ωB97M-V//r²SCAN+rVV10 predicts that the reaction [C4H9S]* + MoO2Cl2 → Cl* + [C4H9S]MoO2Cl at a full inhibitor layer of butanethiol (bound by BuSH + OH* → C4H9S* + H2O; 4.1 per nm²), less one molecule per cell, on a-WO₃ surface (4.1 OH nm⁻²) representing the native oxide of tungsten (surface cell area 1.46 nm²) (remark: not checked against measurements; from a constrained structure, not a true saddle; one patch of a glass that a learned potential made) has an apparent barrier (transition state vs. separated reactants) of -0.01 eV and an energy barrier with respect to the adsorbed state of 0.88 eV.
HSE06-D3//r²SCAN+rVV10 gives acetone adsorbed on amorphous SiO2 with 2.1 OSiMe3 and 2.1 OH per nm² (coverage 0.69 per nm², reacted: C4H9O (with CH3 from the surface, on Si)) (remark: not checked against measurements; one small patch, and a learned potential made the glass; the surface is metastable, as it has a lower form; other products may be lower) a reactive chemisorption energy, gas-phase reference (negative = exothermic) of -1.64 eV.
HSE06 on r²SCAN+rVV10 geometries gives a SrTiO₃/CaTiO₃ superlattice (perovskite structure, (111) orientation) (1 and 1 cation planes in turn, stress-free, space group Pmn21) (remark: not checked against measurements) a computed bandgap energy of 3.80 eV.
HSE06 gives lanthanum at the lithium position in trigonal LiNbO₃ an emission FWHM at 300 K for hole capture in charge state +1 of 0.44 eV.
r²SCAN with HSE06 band edges + a polaron self-interaction correction gives silicon at the hafnium position in monoclinic HfO₂ in P2₁/c, No. 14 (remark: a charge may not be stable; the host's gap may be too narrow; the carriers probably lie mostly on the host's atoms) a trap level Et − Ev (+1/0) of 0.96 eV and a trap depth Ec − Et (+1/0) of 4.73 eV.
rev-vdW-DF2 gives one Ru atom filling a monovacancy 1.8 Å beneath the Cu(100) surface (remark: this method missed its lab check on pure metals) an E_f(Ru_Cu) with respect to solid Ru and Cu of 1.05 eV and a segregation energy relative to the equivalent site 5.4 Å below the surface (negative if this site is favored) of 0.08 eV.
rev-vdW-DF2 gives the reaction Rh(acac)(cod)* → Rh(cod)* + acac* on Rh(111) precovered with 1.3 acac per nm² (1.57 nm² cell, acac: acetylacetonate, cod: 1,5-cyclooctadiene) (remark: this method missed its lab check on clean surfaces' barriers; the clean surface's value is doubtful) a change in apparent activation energy relative to the clean surface, both measured from the gas phase of 0.35 eV.
r2SCAN gives V_O + Se near the interface of a-Al₂O₃ on a-InGaZnO₄ (0.6 angstroms inside the Al₂O₃ (amorphous) from interface 1) (remark: one site in one model; a lower structure may be missing; includes a wider rearrangement of the stack; not checked against measurements) a detachment energy of selenium as a free atom, with the charge state staying at +2 of 0.22 eV and a binding energy of Se relative to a free Se atom (positive if bound), Fermi level at the CBM of amorphous InGaZnO₄ of 0.55 eV.
PBEsol gives antimony at the phosphorus position in zinc blende InP (neutral charge state) a d(Sb–In) for the 4 closest In atoms of 2.75 Å and a Sb–In stretching force constant for the 4 nearest In neighbors of 6.1 eV/Å².
transition-state theory on r²SCAN+rVV10 gives the reaction Ru(EtCp)(dmpd) → C14H19Ru* + H* (by C-H scission; Ru(EtCp)(dmpd) = (2,4-dimethylpentadienyl)(ethylcyclopentadienyl)ruthenium) on Cu₂O(100) with 5.6 bridging OH per 100 Å² (model for the native oxide on copper) (10 Pa gas pressure, 1.43 nm² cell) (remark: this method missed its lab check on sticking probabilities; crowded by its periodic images; with estimated vibrations) a log10(A / s⁻¹) for the reaction from the adsorbed state at 250 °C of 12.1 and a log10 of the forward rate constant from the adsorbed state (s⁻¹) at 250 °C of -2.2.
B2GP-PLYP-D3(BJ)//ωB97X-D3(BJ) predicts that the reaction Ni(CO)₃(PH₃)(g) + e⁻ → Ni(CO)₃(g) + PH₃⁺(g) + 2e⁻ (remark: not checked against measurements) has a thermodynamic energy threshold E_thr at 0 K of 11.16 eV.
ωB97M-V//ωB97X-D3(BJ) predicts that the gas-phase dissociative ionization e⁻ + SbMe2(NCO) → SbMe(NCO)⁺ + CH3 + 2 e⁻ (remark: not checked against measurements) has a thermodynamic energy threshold E_thr at 0 K of 10.29 eV.
PBE0-D3(BJ) predicts that the gas-phase reaction Al(NEtMe)3 → Al(NHMe)(NEtMe)2 + C2H4 (remark: not checked against measurements) has a reaction enthalpy at 298 K of 89.9 kJ/mol and a reaction entropy at 298 K and 1 bar of 172 J/(mol K).
LC-ωPBE-D3(BJ)/SMD//B3LYP-D4 predicts that the GeH₂(GeH₃)-GeH₃ + HF reaction in water (Ge-Ge cleavage, Ge cluster model) (direct reaction in 1 M etchant without forming an adduct, 3 extra explicit solvent waters) (remark: this method missed its lab check) has a Gibbs free energy of association of the separated reactants into the reactant complex at 25 °C of 22.8 kJ/mol, a Gibbs energy at 25 °C of the activated complex (forming Ge···F, breaking Ge···Ge, transfer of 4 H) minus that of the isolated reactants of 170.1 kJ/mol and a ΔG of the product complex vs. separated reactants (25 °C) of 37.9 kJ/mol.
r2SCAN predicts that the vacancy-magnesium pair (V_Zn–Mg_Zn) in wurtzite OZn (charge state -2) has a mean Bader charge on 2 Zn atoms at 3.9 Å from the defect centre of 1.27 e, a net atomic charge from Bader analysis for one Zn atom 4.5 Å from the center of the defect of 1.27 e and a net atomic charge from Bader analysis for one Zn atom 4.6 Å from the center of the defect of 1.27 e.
r2SCAN predicts that an In atom (with a share of the trapped electrons; neighbours O at 2.03, 2.19 and 2.20 Å; nearest metal In at 2.77 Å; 1.98 Å from the defect) at an O vacancy (charge 0; the missing O was bonded to 3 In and 1 Zn; nearest metals In at 1.5 Å, In at 2.0 Å, Zn at 2.8 Å, In at 2.8 Å and In at 3.3 Å) in underdense amorphous InGaZnO₄ of density 5.24 g/cm³ (remark: such values missed their lab check, which had only other elements; a learned potential made the glass) has a C_Q(¹¹⁵In) of -400 MHz and a η (EFG) of 0.16.
r²SCAN+rVV10 predicts that tricarbonyl(trimethylenemethane)ruthenium adsorbed on a full inhibitor layer of pentanenitrile (bound by BuCN → C5H8N* + ½ H2; 2.5 per nm²) on bare Ru(0001) (1.57 nm² cell) (remark: not checked against measurements) has an adsorption energy for molecular (undissociated) adsorption, negative if favourable of -0.73 eV.
ωB97M-V/C-PCM//B3LYP-D4 with no outer waters and a literature proton hydration energy predicts that the aqueous equilibrium [Ce(C3H3O4)(H2O)7]²⁺ + H2O ⇌ [Ce(C3H2O4)(H2O)8]⁺ + H⁺ (ligand, in any protonation state: malonate) (remark: the same calculation in ωB97M-V/SMD missed its lab check) has a −log₁₀ Ka (T = 25 °C) of -0.7.
ωB97M-V/SMD//B3LYP-D4 with 12 explicit outer waters gives aqueous [In(C6H5O7)(H2O)4] (capped octahedral, singlet, ligand bound by 1 alcohol O and 2 carboxyl O, protonated at carboxyl O; ligand, in any protonation state: citrate) a net intrinsic atomic orbital charge of the outer-sphere water molecules of 0.16 e.
ωB97M-V/SMD//B3LYP-D4 gives F⁻-induced Si–H bond scission in the SiGe model cluster SiH(GeH₃)F–H in water (with 3 extra explicit water molecules and 1 M etchant, via an associative route) (remark: this method missed its lab check) a gas-phase electronic term ΔE‡_gas of the Gibbs energy of activation at 25 °C of 113.0 kJ/mol, an implicit-solvent correction to the activation free energy at 25 °C of -2.7 kJ/mol, a ZPE contribution to ΔG‡ at 25 °C of -14.5 kJ/mol, a thermal enthalpy term in the activation free energy at 25 °C of -0.9 kJ/mol and a −TΔ‡S (25 °C) of 0.6 kJ/mol.
PBEsol gives layered perovskite Sr₂TiO₄ (Ruddlesden-Popper) with 2 K in place of Sr and 2 Ta in place of Ti for every 4 formula units (lowest arrangement found, stress-free, space group Cm, the ideal Ruddlesden-Popper cell's axes a ≤ b, single domain at 0 K and fixed strain) (remark: the same calculation in r2SCAN+rVV10 missed its lab check; a very soft mode makes the permittivity uncertain along one axis; functionals disagree on whether it's polar; the cell is polar, so this may be a frozen ferroelectric's response; its symmetry isn't settled) an average static dielectric constant of 209, a zero-frequency relative permittivity along a of 306, a b-axis static k value of 306 and a c-axis static dielectric constant of 14.5.
PBEsol on HSE06 geometries predicts that interstitial nitrogen in alpha-Al₂O₃ in R3̄c, No. 167 (charge +2, spin 1/2, about C1 symmetry, nucleus: Al with 6 O at 1.79 to 2.13 Å, 2.91 Å from the atom with the most spin) (remark: a lower, rearranged state exists) has an e²qQ/h of ²⁷Al of 7.23 MHz and an atomic spin population (Voronoi partitioning) of 0.007 electrons.
HSE06 gives monoclinic P21/c Hf₀.₅Zr₀.₅O₂ co-doped with Ga (3.12%) and Ta (3.12%) on the cation sublattice (no applied stress, one SQS realization with cell contents Hf₁₅Zr₁₅GaTaO₆₄) (remark: not checked against measurements) a mean electronic dielectric constant of 4.40.
ωB97M(2) with measured sublimation enthalpies gives the reaction 3 MoO2Cl2(g) + 4 CO(g) → Mo(s) + 2 MoOCl3(g) + 4 CO2(g) (remark: the same calculation in ωB97M-V missed its lab check) a ΔHr at 298 K of -1.79 eV.
detailed balance with unit sticking on optB88-vdW//rev-vdW-DF2 predicts that atomic Cl adsorbed on Ni-terminated δ-Ni2Si(100) (axes b < a < c) (remark: the same calculation in rev-vdW-DF2 missed its lab check on binding energies) has a log10 k_des (s⁻¹) at 200 °C of -22.6, a log10 k_des (s⁻¹) at 300 °C of -16.1 and a log10 k_des (s⁻¹) at 400 °C of -11.6.
B2GP-PLYP-D3(BJ)//ωB97X-D3(BJ) predicts that the gas-phase ion-pair formation e⁻ + Ir(EtCp)(cod) → Ir(cod)⁺ + EtCp⁻ + e⁻ (cod: 1,5-cyclooctadiene) (remark: not checked against measurements) has a thermodynamic energy threshold E_thr at 0 K of 9.35 eV.
PBEsol gives (Ca, Zr)-codoped w-AlN with Ca on 8.33% and Zr on 8.33% of cation sites (fully relaxed, one Al₄₀Ca₄Zr₄N₄₈ SQS, uniform switching through the layered hexagonal (P6_3/mmc) structure) (remark: not checked against measurements) a polarisation switching barrier of 153.4 meV per formula unit, an energy difference between the reversed and initial states at fixed dopant positions of 14.2 meV per formula unit and a c-axis spontaneous polarization, half the polarization change on switching of 120.7 μC/cm².
ωB97M-V//ωB97X-D3(BJ) gives dissociative electron ionisation of an isolated CFCl₂Br molecule giving neutral CFClBr, Cl⁺ and 2 outgoing electrons a thermodynamic energy threshold E_thr at 0 K of 16.22 eV.
r²SCAN with HSE06 band edges predicts that Mg on Zr's site in ZrO2 in Pca21 (remark: a further charge may be stable) has a maximum stable charge state, q_max of 0.00 e and a q_min (lowest stable charge state) of -2 e.
PBE0-D3(BJ)/SMD//B3LYP-D4 gives the aqueous oxidation of the Si-Si bond of Si(AsH2)(SiH3)(OH)-SiH3 (a cluster model of silicon with arsenic) by H2O2 (with 3 extra water molecules treated explicitly, 1 mol L⁻¹ etchant, oxidation via a multistep mechanism) (remark: this method missed its lab check) a Gibbs free energy of association of the separated reactants into the reactant complex at 25 °C of 15.2 kJ/mol, a ΔG(separated reactants → intermediate adduct) at 25 °C of 79.2 kJ/mol, a ΔG(TS2) vs. separated reactants (Si–O formation, Si–Si and O–O scission, H transfer, 25 °C) of 96.6 kJ/mol and a ΔG of the product complex vs. separated reactants (25 °C) of -481.8 kJ/mol.
r²SCAN-D4//rev-vdW-DF2 gives solid Fe(tBu-amd)2 (molecular crystal, space group Aea2, 2 formula units per primitive cell) (remark: the same calculation in rev-vdW-DF2 missed its lab check on differences between like compounds) a magnitude of the static lattice energy (vibrations neglected) of 120.3 kJ/mol, a ΔH_subl at T = 298 K of 114.7 kJ/mol and a D4 dispersion contribution to the static sublimation energy of 86.0 kJ/mol.
transition-state theory on optB88-vdW//r²SCAN+rVV10 predicts that the reaction MoO2Br2 → MoO2Br2* (between the inhibitors) at a full inhibitor layer of aniline (bound by aniline → C6H6N* + ½ H2; 4.5 per nm²) on clean TiN(100) surface (10 Pa gas pressure, 1.78 nm² cell) (remark: not checked against measurements; from a constrained structure, not a true saddle; its electronic state is in doubt; the top may be a constrained point on the way into the layer; with estimated vibrations) has a log10 of the net turnover frequency in s⁻¹ at 250 °C, neglecting competing reactions of -5.9, a log10 of the net turnover frequency in s⁻¹ at 400 °C, neglecting competing reactions of -4.8 and a log10 of the net turnover frequency in s⁻¹ at 550 °C, neglecting competing reactions of -4.1.